Relaxed structures from a DFT study of interstitial Fe inside the layer in free-standing monolayer InSe

They can include metastable forms and reference structures, such as a clean host or a free molecule. Learned potentials proposed many of the starting structures, and made any amorphous part.

A slab (FeIn72Se72, charge -1, net moment 3 μB), relaxed in rev-vdW-DF2:
145
Lattice="24.2958 0 0 -12.1479 21.0408 0 0 0 21" pbc="T T F"
Se -9.958 19.804 7.559
Se 4.093 2.348 7.721
Se 8.138 2.347 7.735
Se -2.02 5.869 7.746
Se -5.98 19.844 7.695
Se 0.016 2.31 7.844
Se 12.18 2.34 7.781
Se 14.194 5.843 7.809
Se 18.237 5.824 7.847
Se 2.035 5.877 7.758
Se 6.094 5.871 7.754
Se 10.147 5.862 7.77
Se -4.046 9.33 7.819
Se 16.202 9.347 7.807
Se 0.008 9.351 7.799
Se 4.063 9.371 7.78
Se 8.113 9.379 7.783
Se 12.155 9.365 7.794
Se -6.062 12.836 7.783
Se -2.014 12.844 7.791
Se 2.034 12.861 7.798
Se 6.083 12.878 7.811
Se 10.124 12.889 7.815
Se 14.167 12.863 7.792
Se -8.071 16.329 7.762
Se -4.019 16.34 7.76
Se 0.022 16.355 7.797
Se 12.129 16.389 7.826
Se -1.979 19.861 7.756
Se 2.057 19.868 7.832
Se 16.224 2.32 7.864
Se 4.071 16.376 7.858
Se 8.097 16.402 7.879
Se 6.108 19.871 7.866
Se 20.263 2.302 7.959
Se 10.223 19.933 8.045
In 8.138 0.003 9.021
In 2.056 3.511 9.011
In 6.103 3.515 9.019
In 10.144 3.516 9.047
In -6.047 17.53 9.026
In -10.082 17.577 9.01
In -8.028 21.009 8.967
In 12.163 0.003 9.074
In 14.187 3.504 9.104
In -4.008 6.985 9.109
In -0.009 6.995 9.066
In 4.06 7.021 9.053
In 8.115 7.031 9.053
In 12.163 7.024 9.077
In 16.213 7.013 9.107
In -6.065 10.512 9.094
In -2.018 10.51 9.088
In 2.033 10.519 9.079
In 6.083 10.532 9.08
In 10.133 10.545 9.084
In 14.179 10.531 9.087
In -8.085 14.011 9.071
In -4.042 14.016 9.071
In 0.004 14.018 9.085
In 4.052 14.023 9.107
In 8.1 14.049 9.122
In 12.159 14.054 9.101
In -2.014 17.53 9.06
In 2.027 17.53 9.116
In 4.088 21.016 9.146
In -1.973 3.541 9.153
In 18.233 3.503 9.177
In 6.078 17.567 9.177
In 10.136 17.556 9.19
In -11.734 20.99 9.197
In 20.264 0 9.315
In 22.778 0.59 11.289
In 8.078 0.009 11.824
In 3.998 0.06 11.795
In 2.126 3.495 11.811
In 6.134 3.537 11.823
In -10.147 17.624 11.829
In -6.096 17.554 11.832
In 12.085 0.004 11.876
Fe 1.099 0.301 11.854
In 10.136 3.518 11.852
In 14.158 3.508 11.909
In -4.028 6.987 11.925
In -0.012 6.975 11.882
In 4.054 7.01 11.859
In 8.115 7.039 11.858
In 12.155 7.029 11.883
In 16.198 7.028 11.913
In -6.076 10.522 11.899
In -2.028 10.507 11.893
In 2.018 10.499 11.883
In 6.069 10.515 11.886
In 10.13 10.548 11.89
In 14.171 10.544 11.893
In -8.103 14.034 11.873
In -4.063 14.026 11.877
In -0.019 14.01 11.892
In 4.02 13.989 11.911
In 8.072 14.028 11.926
In 12.145 14.075 11.906
In -2.052 17.531 11.867
In 1.978 17.516 11.921
In -2.029 3.513 11.979
In 18.182 3.515 11.978
In 6.009 17.509 11.995
In 10.057 17.575 11.99
In 3.945 21.012 11.957
In 7.74 20.934 12.142
Se 0.171 2.221 13.114
Se 8.124 2.34 13.129
Se 4.155 2.377 13.136
Se 2.042 5.824 13.142
Se 6.099 5.863 13.137
Se -8.118 16.385 13.108
Se -4.084 16.374 13.144
Se -6.108 19.906 13.081
Se 12.123 2.339 13.176
Se 16.139 2.325 13.233
Se 10.126 5.852 13.152
Se 14.164 5.855 13.188
Se 18.211 5.88 13.226
Se -4.053 9.349 13.186
Se -0.001 9.325 13.167
Se 4.048 9.336 13.169
Se 8.108 9.363 13.169
Se 12.149 9.364 13.177
Se 16.187 9.372 13.192
Se -2.046 12.849 13.177
Se 1.99 12.824 13.19
Se 6.05 12.83 13.202
Se -6.082 12.865 13.176
Se 10.128 12.876 13.192
Se 14.171 12.879 13.18
Se -0.056 16.344 13.184
Se 3.968 16.303 13.225
Se 12.17 16.414 13.176
Se -2.081 19.869 13.153
Se 1.9 19.852 13.212
Se 20.168 2.35 13.284
Se -2.008 5.868 13.275
Se 8.043 16.325 13.256
Se -10.032 19.828 13.308
Se 9.902 19.844 13.305
Se 5.766 19.754 13.441
